Relaxed structures from a DFT study of interstitial O at the perfect screw dislocation in GaAs (F-43m)

They can include metastable forms and reference structures, such as a clean host or a free molecule. Learned potentials proposed many of the starting structures, and made any amorphous part.

The defect in the dipole's cell (As288Ga288O, charge +2), relaxed in r2SCAN:
577
Lattice="21.2493 -19.6576 2.0034 20.655 19.6576 -2.0062 0 0 16.0337" pbc="T T T"
Ga 30.106 10.235 -0.975
As 27.775 9.468 -0.759
Ga 13.835 6.888 -0.676
As 13.842 9.341 -0.747
As 25.465 6.184 -0.57
Ga 16.154 10.176 -0.6
Ga 23.123 10.259 -0.576
As 16.153 12.632 -0.564
Ga 25.429 13.559 -0.6
As 18.509 6.122 -0.509
Ga 20.818 6.962 -0.493
As 20.81 9.419 -0.536
As 23.114 12.718 -0.513
Ga 18.46 13.473 -0.479
Ga 18.536 3.668 -0.361
As 18.438 15.928 -0.328
Ga 20.736 16.782 -0.302
Ga 40.724 0.399 0.026
Ga 29.961 0.572 -0.025
As 20.663 19.233 -0.031
Ga 5.789 0.485 0.109
As 25.707 -3.65 0.39
Ga 14.117 -2.955 0.386
As 5.687 2.926 0.387
Ga 35.971 3.601 0.428
Ga 28.025 -2.807 0.478
As 33.66 2.729 0.596
Ga 8.002 3.7 0.622
As 11.849 -3.88 0.694
As 8.008 6.167 0.736
As 30.404 -6.938 0.842
Ga 11.809 -6.296 0.774
Ga 31.29 6.954 0.904
As 10.335 9.404 0.983
As 31.29 9.412 0.98
As 9.457 -6.967 1.117
Ga 10.328 6.942 1.065
Ga 32.707 -6.123 1.198
As 28.944 6.243 1.212
Ga 12.664 10.178 1.207
As 32.681 -3.633 1.291
As 12.722 2.785 1.331
Ga 28.947 3.815 1.291
Ga 26.615 10.282 1.286
As 15.015 6.088 1.371
Ga 24.301 6.997 1.443
As 17.323 9.376 1.42
As 24.295 9.455 1.413
As 26.614 12.745 1.358
Ga 14.979 13.451 1.425
Ga 7.041 -2.765 1.522
Ga 15.026 3.631 1.521
As 21.989 6.156 1.519
Ga 17.328 6.919 1.472
Ga 19.635 10.214 1.468
As 19.625 12.67 1.52
Ga 21.933 13.513 1.514
As 4.74 -3.637 1.58
Ga 35.021 -2.92 1.582
O 30.672 0.14 1.595
As 26.658 2.914 1.575
As 10.709 -0.566 1.661
As 19.709 2.85 1.679
Ga 22.011 3.699 1.664
As 21.9 15.967 1.675
As 34.856 -0.477 1.906
Ga 12.941 0.37 1.92
Ga 26.627 0.453 1.899
As 17.499 -0.452 2.025
As 24.356 -0.391 1.983
Ga 2.282 0.439 2
Ga 19.791 0.401 1.972
Ga 37.19 0.369 2.006
As 6.958 -0.329 2.093
As 20.007 -16.807 2.297
Ga 22.308 -15.953 2.309
As 22.199 -3.687 2.291
Ga 17.566 -2.906 2.28
Ga 24.502 -2.836 2.329
As 19.923 -6.986 2.449
As 15.266 -3.751 2.407
As 37.163 2.812 2.387
Ga 4.533 3.733 2.408
As 22.285 -13.497 2.451
Ga 17.623 -12.747 2.496
Ga 24.595 -12.659 2.522
As 17.619 -10.286 2.55
Ga 19.932 -9.446 2.5
Ga 15.277 -6.206 2.545
Ga 22.232 -6.144 2.453
As 15.307 -13.589 2.593
As 24.595 -10.198 2.554
As 26.915 -6.896 2.611
As 29.268 -3.61 2.618
Ga 10.609 -2.912 2.614
Ga 26.908 -9.355 2.685
As 9.173 3.017 2.723
Ga 32.481 3.631 2.737
Ga 12.965 -9.477 2.762
As 12.967 -7.027 2.775
Ga 29.245 -6.083 2.791
As 32.478 6.099 2.834
Ga 30.112 10.249 3.037
Ga 9.074 0.611 3.067
As 11.52 6.109 3.136
As 33.917 -7.027 3.191
Ga 8.288 -6.098 3.185
Ga 30.012 0.639 3.218
Ga 11.52 3.642 3.232
As 30.125 3.043 3.269
Ga 13.838 6.916 3.333
Ga 27.783 7.01 3.269
As 13.831 9.376 3.26
As 27.782 9.467 3.262
As 8.311 -3.627 3.36
Ga 31.559 -2.868 3.371
As 25.467 6.19 3.442
Ga 16.15 10.187 3.407
Ga 23.119 10.251 3.433
As 16.145 12.644 3.441
Ga 25.425 13.55 3.401
As 18.501 6.111 3.498
Ga 20.812 6.954 3.514
As 20.806 9.412 3.471
As 23.112 12.709 3.492
Ga 18.455 13.481 3.53
As 36.218 -3.752 3.564
Ga 3.544 -2.833 3.641
As 16.214 2.809 3.583
Ga 18.524 3.654 3.649
Ga 25.487 3.735 3.571
Ga 38.518 -2.906 3.691
As 23.184 2.889 3.686
As 18.428 15.938 3.68
Ga 20.727 16.789 3.71
As 38.451 -0.453 3.943
As 27.861 -0.351 3.914
As 3.388 -0.392 3.988
As 20.96 -0.422 3.997
Ga 16.258 0.37 3.97
Ga 23.237 0.439 3.967
Ga 40.743 0.401 3.996
As 20.64 19.24 3.989
As 13.931 -0.481 4.07
Ga 5.654 0.442 4.07
Ga 33.891 0.369 4.074
As 23.481 -16.769 4.291
Ga 18.82 -16.002 4.329
As 18.736 -3.725 4.297
Ga 21.035 -2.873 4.268
Ga 18.759 -6.182 4.448
As 25.687 -3.641 4.398
Ga 14.074 -2.927 4.393
As 5.709 2.911 4.396
As 18.8 -13.544 4.48
As 25.762 -13.47 4.533
Ga 21.111 -12.699 4.463
As 21.105 -10.24 4.506
Ga 23.418 -9.401 4.542
As 16.452 -7.021 4.534
As 23.41 -6.94 4.482
Ga 27.992 -2.789 4.469
As 31.683 -0.574 4.495
Ga 35.986 3.633 4.455
Ga 14.145 -12.764 4.643
Ga 16.456 -9.477 4.57
Ga 25.724 -6.101 4.572
As 33.683 2.785 4.642
Ga 28.074 -12.65 4.703
As 14.145 -10.311 4.715
As 28.077 -10.196 4.71
As 11.741 -3.661 4.68
Ga 7.995 3.836 4.682
Ga 11.757 -6.147 4.775
As 7.986 6.258 4.759
Ga 30.403 -9.42 4.939
As 30.415 -6.965 4.853
Ga 31.286 6.939 4.905
As 10.339 9.413 4.994
As 31.287 9.401 4.983
As 9.449 -6.944 5.134
Ga 10.332 6.956 5.072
Ga 32.769 -6.298 5.198
As 28.958 6.18 5.241
Ga 12.668 10.176 5.25
As 32.811 -3.884 5.271
Ga 26.603 10.29 5.291
As 12.715 2.734 5.368
Ga 28.95 3.722 5.361
As 15.009 6.071 5.375
As 17.321 9.372 5.423
As 24.29 9.451 5.422
As 26.598 12.743 5.368
Ga 14.985 13.44 5.448
Ga 7.059 -2.808 5.496
Ga 15.022 3.606 5.536
As 21.984 6.156 5.527
Ga 17.323 6.913 5.479
Ga 24.295 6.992 5.454
Ga 19.634 10.213 5.474
As 19.629 12.672 5.523
Ga 21.939 13.517 5.519
As 4.745 -3.653 5.579
Ga 35.079 -2.957 5.591
As 26.64 2.925 5.592
Ga 9.037 0.559 5.673
As 19.707 2.85 5.684
Ga 22.01 3.701 5.669
As 21.912 15.976 5.676
As 35.154 -0.506 5.937
Ga 19.777 0.4 5.949
Ga 26.712 0.482 5.886
As 17.496 -0.46 5.972
As 6.83 -0.387 6.022
As 24.418 -0.38 5.995
Ga 2.277 0.44 6.044
Ga 37.391 0.377 6.018
Ga 12.843 0.329 6.134
As 20.006 -16.809 6.298
Ga 22.307 -15.96 6.311
As 22.207 -3.68 6.309
Ga 17.557 -2.91 6.274
As 15.258 -3.76 6.387
Ga 24.509 -2.825 6.35
As 37.198 2.811 6.39
Ga 4.529 3.731 6.39
As 22.287 -13.503 6.457
Ga 17.629 -12.735 6.508
Ga 24.597 -12.662 6.531
Ga 19.936 -9.439 6.511
As 19.927 -6.98 6.463
Ga 15.274 -6.215 6.539
Ga 22.237 -6.139 6.466
As 15.317 -13.568 6.615
As 17.624 -10.276 6.563
As 24.589 -10.206 6.561
As 26.901 -6.927 6.613
As 29.232 -3.659 6.599
Ga 12.96 -9.482 6.735
Ga 26.907 -9.385 6.687
As 12.957 -7.027 6.722
As 9.167 2.872 6.655
Ga 29.224 -6.117 6.787
Ga 10.606 -3.013 6.826
Ga 32.438 3.637 6.779
As 32.461 6.103 6.851
As 31.687 -0.63 7
Ga 30.106 10.235 7.042
As 10.69 -0.588 7.084
As 11.505 6.101 7.139
Ga 8.266 -6.106 7.205
Ga 31.581 -3.058 7.183
Ga 11.475 3.64 7.207
As 33.92 -7.033 7.263
As 30.128 2.863 7.324
Ga 13.836 6.884 7.34
Ga 27.77 7.029 7.251
As 13.843 9.336 7.269
As 27.773 9.474 7.258
As 8.268 -3.648 7.399
As 25.464 6.185 7.449
Ga 16.155 10.172 7.417
Ga 23.121 10.26 7.441
Ga 25.427 13.561 7.415
As 18.507 6.122 7.507
Ga 20.816 6.963 7.524
As 20.808 9.42 7.48
As 16.155 12.628 7.453
As 23.113 12.72 7.503
Ga 18.462 13.471 7.538
As 36.225 -3.765 7.601
Ga 3.559 -2.824 7.642
As 16.236 2.815 7.599
Ga 25.481 3.728 7.604
Ga 38.521 -2.912 7.714
As 23.174 2.89 7.694
Ga 18.534 3.669 7.655
As 18.443 15.927 7.69
Ga 20.74 16.782 7.716
Ga 33.842 0.323 7.876
As 38.468 -0.463 8.015
As 3.486 -0.379 8.001
As 20.926 -0.418 7.995
As 27.787 -0.393 7.964
Ga 16.421 0.379 7.972
Ga 23.218 0.438 7.952
Ga 40.742 0.401 8.037
As 20.667 19.233 7.987
As 14.181 -0.504 8.056
Ga 5.788 0.485 8.125
As 23.474 -16.766 8.302
Ga 18.838 -15.989 8.339
As 18.719 -3.719 8.303
Ga 21.02 -2.869 8.274
Ga 29.993 0.555 8.329
As 25.7 -3.655 8.408
Ga 14.117 -2.954 8.402
As 5.687 2.925 8.403
Ga 35.983 3.607 8.449
As 18.81 -13.536 8.487
As 25.764 -13.469 8.544
Ga 21.118 -12.696 8.469
As 21.109 -10.24 8.514
As 16.438 -7.014 8.544
As 23.412 -6.945 8.491
Ga 18.749 -6.177 8.456
Ga 28.014 -2.813 8.495
Ga 16.445 -9.473 8.58
Ga 23.421 -9.402 8.551
Ga 25.726 -6.111 8.579
As 33.678 2.731 8.619
Ga 8.001 3.699 8.639
Ga 14.132 -12.749 8.656
Ga 28.071 -12.63 8.747
As 14.124 -10.285 8.724
As 28.077 -10.18 8.735
As 11.849 -3.88 8.711
Ga 11.809 -6.296 8.791
As 8.007 6.165 8.754
As 30.408 -6.951 8.859
Ga 31.288 6.957 8.918
Ga 30.41 -9.414 8.952
As 10.335 9.399 9.002
As 31.29 9.414 8.997
As 9.457 -6.966 9.133
Ga 10.327 6.939 9.083
Ga 32.725 -6.176 9.219
As 28.942 6.253 9.227
Ga 12.669 10.161 9.23
As 32.722 -3.703 9.31
As 12.722 2.785 9.348
Ga 28.962 3.828 9.303
Ga 26.612 10.288 9.302
As 15.014 6.088 9.39
As 17.322 9.375 9.439
As 24.293 9.458 9.43
As 26.613 12.749 9.374
Ga 14.985 13.44 9.445
Ga 7.039 -2.765 9.539
Ga 15.025 3.631 9.538
As 21.987 6.157 9.535
Ga 17.327 6.919 9.49
Ga 24.298 7 9.459
Ga 19.634 10.214 9.486
As 19.624 12.67 9.539
Ga 21.933 13.513 9.532
As 4.738 -3.635 9.597
Ga 35.047 -2.938 9.598
As 26.669 2.905 9.592
As 10.708 -0.566 9.678
As 19.705 2.851 9.695
Ga 22.006 3.7 9.681
As 21.899 15.968 9.695
As 34.935 -0.49 9.919
Ga 12.94 0.37 9.936
Ga 26.617 0.434 9.921
As 17.494 -0.452 10.042
As 24.345 -0.393 10.001
Ga 2.286 0.439 10.018
Ga 19.784 0.402 9.99
Ga 37.247 0.371 10.018
As 6.956 -0.329 10.11
As 20.011 -16.806 10.312
Ga 22.311 -15.952 10.325
As 22.197 -3.688 10.308
Ga 17.565 -2.906 10.298
Ga 24.498 -2.836 10.348
As 15.265 -3.751 10.424
As 37.177 2.812 10.404
Ga 4.533 3.733 10.425
As 22.286 -13.496 10.468
Ga 17.626 -12.744 10.513
Ga 24.596 -12.66 10.539
Ga 19.932 -9.445 10.517
As 19.922 -6.986 10.466
Ga 22.231 -6.144 10.47
As 15.311 -13.585 10.611
As 17.62 -10.284 10.567
As 24.594 -10.2 10.57
As 26.913 -6.902 10.626
Ga 15.277 -6.206 10.562
As 29.271 -3.627 10.628
Ga 10.609 -2.911 10.63
Ga 26.907 -9.359 10.702
As 9.172 3.016 10.741
Ga 12.966 -9.476 10.778
As 12.967 -7.026 10.792
Ga 29.243 -6.097 10.804
Ga 32.484 3.641 10.754
As 32.479 6.105 10.85
Ga 30.032 0.613 10.904
Ga 9.073 0.611 11.084
Ga 30.111 10.252 11.052
As 33.926 -7.05 11.219
Ga 8.287 -6.097 11.201
As 11.52 6.108 11.155
As 30.135 3.015 11.266
Ga 11.52 3.642 11.25
Ga 27.778 7.021 11.279
As 13.831 9.373 11.287
As 27.78 9.474 11.277
As 8.311 -3.625 11.376
Ga 31.585 -2.946 11.353
Ga 13.838 6.914 11.355
Ga 16.15 10.185 11.427
Ga 25.424 13.551 11.419
As 18.5 6.111 11.516
As 25.465 6.191 11.455
Ga 20.811 6.955 11.531
As 20.806 9.412 11.488
Ga 23.118 10.252 11.45
As 16.144 12.641 11.465
As 23.112 12.71 11.51
As 36.227 -3.763 11.587
As 16.213 2.809 11.601
Ga 25.486 3.734 11.574
Ga 18.454 13.48 11.55
Ga 38.525 -2.91 11.711
Ga 3.543 -2.832 11.659
As 23.182 2.89 11.699
Ga 18.522 3.654 11.666
As 18.425 15.936 11.704
Ga 20.725 16.789 11.731
As 27.922 -0.329 11.904
As 38.465 -0.458 11.969
As 3.386 -0.392 12.008
As 20.953 -0.422 12.013
Ga 16.256 0.37 11.988
Ga 23.227 0.44 11.981
Ga 40.753 0.4 12.019
As 20.637 19.239 12.016
As 13.93 -0.481 12.087
Ga 5.652 0.443 12.089
Ga 33.947 0.369 12.051
As 31.718 -0.589 12.229
As 23.482 -16.769 12.308
Ga 18.829 -15.999 12.346
As 18.736 -3.725 12.314
Ga 21.035 -2.874 12.285
As 25.698 -3.633 12.409
Ga 14.073 -2.926 12.41
As 5.708 2.911 12.414
As 18.804 -13.541 12.497
As 25.762 -13.47 12.55
Ga 21.114 -12.697 12.48
As 21.107 -10.237 12.523
As 23.414 -6.937 12.497
Ga 18.76 -6.181 12.465
Ga 28.003 -2.767 12.47
Ga 35.993 3.633 12.471
Ga 16.457 -9.476 12.587
Ga 23.421 -9.398 12.559
As 16.452 -7.02 12.551
Ga 25.728 -6.096 12.587
As 33.692 2.781 12.649
Ga 14.148 -12.761 12.66
Ga 28.074 -12.651 12.72
As 14.146 -10.309 12.732
As 28.076 -10.198 12.727
As 11.74 -3.66 12.697
Ga 7.995 3.837 12.699
Ga 11.757 -6.145 12.791
As 7.986 6.259 12.777
As 30.411 -6.968 12.87
Ga 31.285 6.946 12.917
Ga 30.402 -9.422 12.956
As 10.337 9.416 13.013
As 31.287 9.406 12.998
As 9.448 -6.942 13.15
Ga 10.331 6.958 13.09
Ga 32.766 -6.308 13.214
As 28.956 6.186 13.241
As 32.809 -3.896 13.289
Ga 28.949 3.73 13.34
Ga 12.663 10.185 13.272
Ga 26.603 10.289 13.309
As 12.715 2.734 13.386
As 15.009 6.07 13.395
As 17.322 9.372 13.442
As 24.291 9.45 13.439
As 26.598 12.743 13.386
Ga 7.059 -2.808 13.513
As 21.984 6.156 13.543
Ga 17.323 6.912 13.498
Ga 24.296 6.992 13.468
Ga 19.635 10.213 13.493
As 19.629 12.672 13.542
Ga 14.978 13.445 13.467
Ga 21.94 13.517 13.537
As 4.745 -3.652 13.597
Ga 35.075 -2.959 13.603
As 26.641 2.927 13.593
Ga 15.022 3.606 13.555
Ga 9.037 0.559 13.69
As 19.707 2.85 13.7
Ga 22.009 3.701 13.683
As 21.912 15.975 13.695
Ga 26.717 0.484 13.868
As 17.495 -0.46 13.99
As 35.14 -0.511 13.958
As 6.83 -0.386 14.04
As 24.422 -0.379 13.995
Ga 19.776 0.4 13.967
Ga 37.38 0.371 14.035
Ga 2.275 0.439 14.066
Ga 12.843 0.329 14.152
As 20.009 -16.809 14.317
Ga 22.309 -15.959 14.329
As 22.212 -3.678 14.324
Ga 17.557 -2.91 14.291
As 15.259 -3.759 14.404
Ga 24.516 -2.824 14.362
As 37.197 2.807 14.408
Ga 4.53 3.732 14.408
As 22.288 -13.502 14.474
Ga 17.632 -12.733 14.524
Ga 24.598 -12.661 14.548
Ga 19.938 -9.438 14.528
As 19.929 -6.978 14.479
Ga 22.24 -6.137 14.482
As 15.32 -13.567 14.631
As 17.625 -10.275 14.58
As 24.59 -10.205 14.578
As 26.901 -6.924 14.629
Ga 15.275 -6.214 14.556
As 29.224 -3.653 14.605
Ga 26.907 -9.383 14.704
As 12.958 -7.025 14.739
As 31.658 -0.605 14.734
As 9.167 2.872 14.673
Ga 12.961 -9.48 14.751
Ga 29.221 -6.111 14.803
Ga 10.607 -3.013 14.843
Ga 32.457 3.657 14.781
As 32.464 6.117 14.862
As 10.69 -0.588 15.102
Ga 8.266 -6.106 15.222
Ga 31.56 -3.007 15.159
Ga 11.475 3.641 15.225
As 11.505 6.102 15.156
As 33.91 -7.02 15.289
As 30.126 2.934 15.312
Ga 27.774 7.021 15.265
As 8.268 -3.648 15.416
As 36.21 -3.759 15.623
As 16.238 2.814 15.617
Ga 25.48 3.728 15.607
Ga 38.508 -2.91 15.735
Ga 3.559 -2.824 15.66
As 23.176 2.889 15.707
Ga 33.754 0.32 15.864
As 38.444 -0.463 16.043
As 3.486 -0.379 16.02
As 20.934 -0.417 16.01
As 27.758 -0.391 15.961
Ga 16.422 0.378 15.99
Ga 23.23 0.437 15.963
As 14.182 -0.504 16.074
As 23.474 -16.766 16.32
As 18.722 -3.718 16.32
Ga 21.024 -2.869 16.289
Ga 18.836 -15.991 16.356
As 18.81 -13.538 16.505
Ga 21.118 -12.696 16.486
As 21.11 -10.239 16.531
As 23.414 -6.943 16.508
Ga 18.751 -6.176 16.473
As 25.765 -13.468 16.562
Ga 16.448 -9.471 16.597
Ga 23.422 -9.4 16.568
As 16.44 -7.012 16.561
Ga 25.728 -6.107 16.596
Ga 14.136 -12.742 16.671
As 14.127 -10.28 16.74
Ga 28.071 -12.627 16.764
As 28.077 -10.176 16.752
Ga 30.409 -9.404 16.969
